According to DFT (r2SCAN), ScNi4 in C2/m has a ρλ product along the least favorable axis of 14.9 ×10⁻¹⁶ Ω m² and a transport spin polarization Pt of 21 %.

At the DFT (r2SCAN) level, NiPt4Au in P4/mmm shows a ρλ product along the least favorable axis of 10.5 ×10⁻¹⁶ Ω m² and a transport spin polarization Pt of 14 %.

According to DFT (r2SCAN), BaPd2Si in Pnma has a ρλ product along the least favorable axis of 86.2 ×10⁻¹⁶ Ω m².

According to r2SCAN+rVV10, ScTe2 in Immm has a ρλ product along the least favorable axis of 221 ×10⁻¹⁶ Ω m².

At the DFT (r2SCAN) level, ZrTi4Zn in P4/mmm shows a ρλ product along the least favorable axis of 17.0 ×10⁻¹⁶ Ω m².

At the DFT (r2SCAN) level, YbAuCd in Pnma shows a ρλ product along the least favorable axis of 19.9 ×10⁻¹⁶ Ω m².

At the DFT (r2SCAN) level, La3Ag4Au4 in Immm shows a ρλ product along the least favorable axis of 23.1 ×10⁻¹⁶ Ω m².

According to DFT (r2SCAN), Ca2Pt4Zn3Ge in P-4m2 has a ρλ product along the least favorable axis of 28.0 ×10⁻¹⁶ Ω m².

At the DFT (r2SCAN) level, MgIn2Sn3 in Cmmm shows a ρλ product along the least favorable axis of 15.0 ×10⁻¹⁶ Ω m².

According to DFT (r2SCAN), Ti2Ni2Cu3 in C2/m has a ρλ product along the least favorable axis of 41.1 ×10⁻¹⁶ Ω m².

At the DFT (r2SCAN) level, Ta5NbPt2 in P-4m2 shows a ρλ product along the least favorable axis of 15.8 ×10⁻¹⁶ Ω m².

At the DFT (r2SCAN) level, MgNiSn2 in Cmcm shows a ρλ product along the least favorable axis of 17.6 ×10⁻¹⁶ Ω m².